HSE06 ΔSCF on r2SCAN+rVV10 geometries run on α-cristobalite SiO2(101) with OSiMe3 and OH coverages of 2.4 and 2.4 nm⁻², N atom (in a molecule with no bond to the surface; bonded to 2 C and Si; one of 3 alike) of intact adsorbed SiH(NMe2)3, areal coverage of 0.61 per square nanometer (remark: not checked against measurements; one of several forms of this termination) finished: chemical shift ΔEb of the N 1s core level relative to N with 2 C and one Si as bonded neighbours in an isolated HSi(NMe2)3 molecule = -0.31 eV
r2SCAN ΔSCF on r2SCAN+rVV10 geometries run on fluorinated monoclinic HfO2(-111), with 18.3 F per nm², N atom (bonded to 2 C and Zr, and to Hf of the surface) of intact adsorbed ZrCp(NMe2)3, coverage 0.76 per nm² (remark: not checked against measurements; the surface is metastable, as it has a lower form; partly dissociated, with a bond stretched by over 18%; a bond of the surface opens) finished: N 1s chemical shift relative to N bonded to 2 C and Zr in gaseous cyclopentadienyltris(dimethylamido)zirconium, averaged over 3 such atoms = 2.61 eV, initial-state part of the N 1s shift (relative to N bonded to 2 C and Zr in gaseous ZrCp(NMe2)3, a mean over 3 such atoms) = 3.48 eV, final-state (screening) part of the N 1s shift (relative to N bonded to 2 C and Zr in gaseous ZrCp(NMe2)3, a mean over 3 such atoms) = -0.87 eV
PBEsol ΔSCF on HSE06 geometries run on Al0.25Ga0.75N coherently grown on (0001)-oriented GaN, N atom (bonded to 1 H at 1.00 Å and 3 Ga at 1.96 Å; bonded to the added H; 3.9 Å into the GaN from the interface at the Ga face (0001) of GaN) at interstitial H (charge +1; 5.0 Å into the GaN from the interface at the Ga face (0001) of GaN) in a stack (remark: atoms' shifts narrowly missed their lab check; one small model of the interface; the alloy is an ordered stand-in) finished: N 1s core-level shift relative to the same atom in the defect-free structure = 1.09 eV, initial-state N 1s binding energy shift relative to the same atom in the defect-free structure = 0.70 eV, N 1s chemical shift due to final-state effects, relative to the same atom in the defect-free system = 0.39 eV